## Zn2GeSiN4 [I-4]
DFT (r2SCAN) results
11 component of the elastic stiffness tensor in Voigt notation: 300 GPa
12 component of the elastic stiffness tensor in Voigt notation: 144 GPa
13 component of the elastic stiffness tensor in Voigt notation: 162 GPa
33 component of the elastic stiffness tensor in Voigt notation: 288 GPa
44 component of the elastic stiffness tensor in Voigt notation: 165 GPa
66 component of the elastic stiffness tensor in Voigt notation: 151 GPa

## AgIn2SbO6 [R3]
DFT (r2SCAN) results
11 component of the elastic stiffness tensor in Voigt notation: 250 GPa
12 component of the elastic stiffness tensor in Voigt notation: 142 GPa
13 component of the elastic stiffness tensor in Voigt notation: 92.9 GPa
33 component of the elastic stiffness tensor in Voigt notation: 179 GPa
44 component of the elastic stiffness tensor in Voigt notation: 35.9 GPa
14 component of the elastic stiffness tensor in Voigt notation: 3.0 GPa

## Na4Al3Ge3O12Cl [P-43n]
DFT (r2SCAN) results
11 component of the elastic stiffness tensor in Voigt notation: 80.7 GPa
12 component of the elastic stiffness tensor in Voigt notation: 44.3 GPa
44 component of the elastic stiffness tensor in Voigt notation: 31.1 GPa

## SnHPO3 [Cc]
r2SCAN+rVV10 and r2SCAN results
46 component of the elastic stiffness tensor in Voigt notation: -0.7 GPa

## C3H10Mn2N2Se2 [Cmc21]
r2SCAN+rVV10 and HSE06 results
11 component of the elastic stiffness tensor in Voigt notation: 65.5 GPa
12 component of the elastic stiffness tensor in Voigt notation: 22.7 GPa
13 component of the elastic stiffness tensor in Voigt notation: 21.9 GPa
22 component of the elastic stiffness tensor in Voigt notation: 34.9 GPa
23 component of the elastic stiffness tensor in Voigt notation: 9.9 GPa
33 component of the elastic stiffness tensor in Voigt notation: 42.1 GPa

## CdAs2 [I4122]
r2SCAN+rVV10 and r2SCAN results
11 component of the elastic stiffness tensor in Voigt notation: 54.4 GPa
12 component of the elastic stiffness tensor in Voigt notation: 42.4 GPa
13 component of the elastic stiffness tensor in Voigt notation: 37.4 GPa
33 component of the elastic stiffness tensor in Voigt notation: 96.4 GPa
44 component of the elastic stiffness tensor in Voigt notation: 35.1 GPa
66 component of the elastic stiffness tensor in Voigt notation: 35.7 GPa

## CuV5O12 [C2]
PBEsol+U results
11 component of the elastic stiffness tensor in Voigt notation: 125 GPa
12 component of the elastic stiffness tensor in Voigt notation: 56.5 GPa
13 component of the elastic stiffness tensor in Voigt notation: 48.3 GPa
22 component of the elastic stiffness tensor in Voigt notation: 98.5 GPa
23 component of the elastic stiffness tensor in Voigt notation: 44.9 GPa
33 component of the elastic stiffness tensor in Voigt notation: 103 GPa

## GeSbP [Pm]
r2SCAN+rVV10 and r2SCAN results
44 component of the elastic stiffness tensor in Voigt notation: 24.2 GPa
55 component of the elastic stiffness tensor in Voigt notation: 19.0 GPa
66 component of the elastic stiffness tensor in Voigt notation: 27.5 GPa
15 component of the elastic stiffness tensor in Voigt notation: 10.5 GPa
25 component of the elastic stiffness tensor in Voigt notation: -1.8 GPa
35 component of the elastic stiffness tensor in Voigt notation: 4.0 GPa